## LaVO$_{4}$ (lanthanum vanadate) in I4$_{1}$/a, #88, (001) surface, 5.9 Å thick
PBEsol results
conduction band minimum below the vacuum level: 3.53 eV

## ordered Hg$_{0.5}$Zn$_{0.5}$S$_{0.75}$Se$_{0.25}$ in Cm, #8, (010) surface, 8.0 Å thick
WC results
conduction band minimum below the vacuum level: 4.00 eV

## Ge2Si in P21, (100) surface, 11.7 Å film, hydrogen-capped
HLE17 results
conduction band minimum below the vacuum level: 4.90 eV

## ordered Hf$_{0.5}$Ti$_{0.5}$Se$_{2}$ in Imma, #74, (110) surface, 10.3 Å thick
PBEsol results
conduction band minimum below the vacuum level: 5.31 eV

## InGa$_{2}$Te$_{3}$, $\mathrm{Ga_{Te}}^{0}$ defect (site 6 of 6) in a sheet, 36-atom supercell
HSE06 results
remark: doubtful
conduction band minimum below the vacuum level: 4.56 eV

## ordered In$_{0.25}$Al$_{0.75}$As$_{0.25}$Sb$_{0.75}$ in Cm, #8, (010) surface, 8.7 Å thick
HSE06 results
conduction band minimum below the vacuum level: 3.89 eV

## Cd$_{2}$HgS$_{3}$ in Cmc2$_{1}$, #36, (100) surface, 18.6 Å thick
r2SCAN results
conduction band minimum below the vacuum level: 4.66 eV

## Sr$_{3}$As$_{2}$ (strontium arsenide) in Immm, #71, (010) surface, 6.0 Å thick
TM results
conduction band minimum below the vacuum level: 2.46 eV

## ordered MgSe$_{0.5}$Te$_{0.5}$ in P4/mmm, #123, (110) surface, 17.1 Å thick
LDA results
conduction band minimum below the vacuum level: 4.48 eV

## ordered In$_{0.5}$Al$_{0.5}$Te in R3m, #160, (11$\bar{2}$0) surface, 10.1 Å thick
LDA results
conduction band minimum below the vacuum level: 4.59 eV

## Ga5NPAs3 in Imm2, (010) surface, 7.6 Å film
PBEsol results
conduction band minimum below the vacuum level: 4.61 eV

## HfS2Cl2, sheet
LDA results
conduction band minimum below the vacuum level: 4.47 eV

## YScN$_{2}$ in I4$_{1}$/amd, #141, (110) surface, 13.3 Å thick
PBEsol results
conduction band minimum below the vacuum level: 2.65 eV

## YbNiC2 in Amm2, (010) surface, 4.5 Å film
r2SCAN results
remark: 4f levels left out
conduction band minimum below the vacuum level: 3.64 eV

## ordered CaAuAs$_{0.5}$Sb$_{0.5}$ in P3m1, #156, (11$\bar{2}$0) surface, 6.8 Å thick
r2SCAN results
conduction band minimum below the vacuum level: 3.30 eV

## MgBi$_{2}$O$_{6}$ in P4$_{2}$/mnm, #136, (001) surface, 9.8 Å thick
r2SCAN results
conduction band minimum below the vacuum level: 6.38 eV

## Y2ScAlO6 in R-3, (11-20) surface, 5.5 Å film
N12 results
conduction band minimum below the vacuum level: 2.10 eV

## Na2CrO4 in I-42m, (100) surface, 11.0 Å film
r2SCAN results
conduction band minimum below the vacuum level: 3.83 eV

## ordered In$_{0.5}$Ga$_{0.5}$Se in Pmm2, #25, two-dimensional (2D) nanosheet, 2 layers thick
LDA results
conduction band minimum below the vacuum level: 4.62 eV

## NaAuC$_{2}$ in P4/mmm, #123, (110) surface, 13.1 Å thick
r2SCAN+D3(BJ) results
conduction band minimum below the vacuum level: 4.08 eV

## CaCl$_{2}$ (calcium chloride), (101) surface slab, ≈14 Å thick, Cl → I substitution at the outermost Cl sites
HSE06 results
conduction band minimum below the vacuum level: 2.21 eV

## AcAt$_{3}$, (0001) surface slab, ≈12 Å thick, At → I substitution at the outermost At sites
r2SCAN results
conduction band minimum below the vacuum level: 2.97 eV

## Fr$_{2}$PtH$_{2}$ in I4/mmm, #139, (100) surface, 8.8 Å thick
r2SCAN+SOC results
conduction band minimum below the vacuum level: 1.27 eV

## CaY$_{2}$Se$_{4}$ in Imma, #74, (110) surface, 5.8 Å thick
PBEsol results
conduction band minimum below the vacuum level: 3.42 eV

## W$_{2}$RuSe$_{4}$ in P$\bar{1}$, #2, (100) surface, 13.1 Å thick
PBEsol results
conduction band minimum below the vacuum level: 4.27 eV

## Rb$_{2}$PdO$_{2}$ in Cmc2$_{1}$, #36, (010) surface, 22.3 Å thick
PBEsol results
conduction band minimum below the vacuum level: 1.55 eV

## ordered K$_{0.5}$Li$_{0.5}$CuBr$_{2}$ in I222, #23, (001) surface, 12.5 Å thick
HSE06 results
conduction band minimum below the vacuum level: 2.68 eV

## SrBiO2Br in P21/m, (010) surface, 8.5 Å film
HSE06 results
conduction band minimum below the vacuum level: 2.07 eV

## diamond cubic Si in Fd-3m, (311) surface, 13.1 Å film, hydrogen-capped
HISS results
conduction band minimum below the vacuum level: 3.50 eV

## ScBiS$_{3}$ in P2$_{1}$/m, #11, (100) surface, 6.1 Å thick
HISS+SOC results
conduction band minimum below the vacuum level: 4.71 eV

## Ba$_{2}$OHI in C2/m, #12, (100) surface, 18.2 Å thick
r2SCAN results
conduction band minimum below the vacuum level: 1.24 eV

## (11-20)-oriented rhombohedral SnFeLa2O6 surface in #148, 5.8 Å slab
r2SCAN results
remark: not the ground state
conduction band minimum below the vacuum level: 3.87 eV